Calculated properties

crystal & space group & system & functional & remark & result & experiment \\
\hline
C8H10FNO & #2 & - & r2SCAN+D3(BJ) & - & mean atomic volume 8.4 Å3/atom & - \\
C7H3F2P & #11 & - & rVV10 & - & mean atomic volume 12.8 Å3/atom & - \\
chalcopyrite SnZnAs2 & - & +1.5% biaxial strain parallel to (001) & PBEsol & - & elastic strain energy 2.777 meV per atom; mean in-plane stress (negative in compression) 1.250 GPa & - \\
Zn3Cd2S4Te & #160 & - & PBEsol & - & mean atomic volume 22.9 Å3/atom & - \\
La3B2C2O2 & #12 & - & LDA & doubtful: it includes the strain energy of another functional's geometry & formation energy from the elements -1.45 eV per atom & - \\
SiTe2 & #205 & +0.8% uniaxial deformation along [111] & OFR2 & - & mean atomic volume 25.6 Å3/atom & - \\
Sn3Hf2S2Se8 & #156 & +1.5% biaxial strain parallel to (0001) & HSE06+D3 & - & theoretical energy band gap 1.37 eV & - \\
CrVB2 & #2 & - & SevenNet-0 (machine-learned potential) & - & G_H 100.5 GPa; polycrystalline Young's modulus (Hill) 270.0 GPa; maximum zone-centre phonon frequency ω_max of the modelled cell 736.0 cm⁻¹; configurational energy (C2/m ordering taken as zero) 1.884 meV per atom; ν_VRH 0.343; isotropic aggregate V_P 8.442 km/s & - \\
Sr2ZnPBi & #11 & - & MACE-MPA-0 (machine-learned potential) & - & bulk modulus B_0 31 GPa & - \\
SrNiSO6 & P312 & +1% biaxial strain in the (0001) plane & PBEsol & - & theoretical energy band gap 1.05 eV & - \\
Ru2CeMgP2 & #164 & - & RPA@r2SCAN & - & formation energy from the elements -0.75 eV per atom & - \\
Hf4TiMo & Amm2 & - & N12 & - & mean atomic volume 19.7 Å3/atom & - \\
TiRhPtCu & Pmmm & - & SG4 & without LO-TO splitting & highest optical phonon frequency at Γ 240 cm⁻¹ & - \\
Al2Cd3Sr & #191 & - & SevenNet-0 (machine-learned potential) & without LO-TO splitting & highest optical phonon frequency at Γ 251 cm⁻¹ & - \\
Ti3Te4 & #12 & at 1.5 GPa & PBEsol & - & N(E) within ~0.2 eV of E_F 0.778 states/eV per atom & - \\
ST12 Ge & - & - & vdW-DF-cx & - & Debye temperature from elastic constants 346.4 K & Ge (phase not stated): Debye temperature = 374 K (listed as high-temperature value) \\